[rev-vdW-DF2] reaction Ni(CH3N(CH3)CH2CHN(CH3)CH3)* → Ni* + CH3N(CH3)CH2CHN(CH3)CH3* on Ni/Si-terminated NiSi(010) (axes b < a < c): Ni-N bond length in the transition state (breaking bond) = 3.40 Å, absolute value of the transition-state imaginary frequency, frozen slab = 253 cm-1, q_Bader(ads) at the TS = -1.03 e, zero-point vibrational energy correction to the forward reaction barrier = -0.08 eV
[rev-vdW-DF2] NiN_ads → Ni_ads + N_ads on NiAl(100), Al-terminated: Ni-N bond length in the transition state (breaking bond) = 2.02 Å, absolute value of the transition-state imaginary frequency, frozen slab = 129 cm-1, q_Bader(ads) at the TS = -3.00 e, zero-point vibrational energy correction to the forward reaction barrier = -0.03 eV